First-principles data

Task: estimate the r²SCAN + spin-orbit coupling result for cubic VRuIrGa in F-43m.
Answer: spin magnetisation 0.22 T